Computed values

Formula & System & Theory & Remark & Shortest Ca–X distance (X = any atom) [angstrom] \\
\hline
interstitial Ca atom in sp²-bonded a-BN & for q = 0, averaged over cells with only the lowest-energy site of each counted & DFT (r2SCAN) & this method missed its lab check; the glass is a bond-switching model; the guest binds to a flaw of the glass in some cells & 2.34 \\
interstitial Ca in amorphous Ta$_2$O$_5$ & for q = +2, averaged over cells with only the lowest-energy site of each counted & DFT (r2SCAN) & this method missed its lab check; a learned potential made the glass & 2.30 \\
extra Ca atom in amorphous hydrogenated SiC (SiC:H) containing 42% H & for q = +2, averaged over cells with only the lowest-energy site of each counted & DFT (r2SCAN) & this method missed its lab check; the glass is a bond-switching model & 2.14 \\
interstitial Ca in amorphous Si$_3$N$_4$ & for q = 0, averaged over cells with only the lowest-energy site of each counted & DFT (r2SCAN) & this method missed its lab check; a learned potential made the glass; the guest binds to a flaw of the glass in some cells & 2.30 \\
interstitial Ca in amorphous SiO$_2$ & for q = +1, averaged over cells with only the lowest-energy site of each counted & DFT (r2SCAN) & this method missed its lab check; a learned potential made the glass & 2.12 \\
an extra Ca atom in amorphous SiBCN with 8% H & charge 0, mean over cells' lowest sites & DFT (r2SCAN) & this method missed its lab check; the glass is a bond-switching model; the guest binds to a flaw of the glass in some cells & 2.30 \\